| Crystal | Space group | System | Method | Remark | Energy of formation [eV] |
|---|---|---|---|---|---|
| Zr6N2O | Pnnm | neutral nitrogen vacancy (V_N), 36-atom supercell, referenced to the pure elements | SevenNet-0 (machine-learned potential) | - | 3.2 |
| Nb5W4Al | P4/mmm | neutral tungsten vacancy (V_W) (14-fold site), 40-atom supercell, referenced to the pure elements | HSE06 | doubtful: it includes the strain energy of another functional's geometry | 3.1 |
| MoV4SSe9 | R3m | neutral selenium vacancy (Vac_Se) (site 3 of 9), 45-atom supercell, referenced to the pure elements | PET-OMat-S (machine-learned potential) | doubtful: it includes the strain energy of another functional's geometry | 1.3 |
| TiTaO4 | P2_1/c | neutral tantalum-on-titanium antisite defect (Ta_Ti), 36-atom supercell, referenced to the pure elements | SevenNet-l3i5 (machine-learned potential) | - | 1.5 |
| RhCu | P4/nmm | neutral copper-on-rhodium antisite defect (Cu_Rh), 32-site supercell, μ_Rh at the Rh-rich limit | MACE-MPA-0 (machine-learned potential) | - | 0.1 |
| Ni5Ga2Si | I4/mmm | neutral Si vacancy, 32-atom cell, from the pure elements | BEEF-vdW | doubtful: it includes the strain energy of another functional's geometry | 2.7 |
| CsMg2Cd2As3 | P4mm | neutral arsenic vacancy (V_As) (next to 4 Mg), 32-atom supercell, referenced to the pure elements | MS1 | doubtful: it includes the strain energy of another functional's geometry | 3.2 |
| TiMnRh2 | P4/mmm | neutral manganese-on-rhodium antisite defect (Mn_Rh), 32-atom supercell, referenced to the pure elements | PBEsol | - | 1.2 |
| ordered AlAs0.75Sb0.25 | P3m1 | neutral interstitial lithium atom (Li_i), 64-atom supercell, referenced to the pure elements | r2SCAN | - | 0.6 |
| YbPb | P4/mmm | neutral lead vacancy (V_Pb), 32-site supercell, μ_Pb at the Pb-rich limit | r2SCAN | - | 1.5 |
| AuSbS2 | P-1 | neutral sulfur vacancy (V_S) (2-fold site), 32-atom supercell, referenced to the pure elements | PBEsol | - | 1.1 |
| Pt3S2Se2Te2 | Cm | neutral interstitial sulfur (S_i), 36-atom supercell, referenced to the pure elements | rVV10 | doubtful: it relaxed to a cell whose proportions differ from the given one's by over 8% | 1.4 |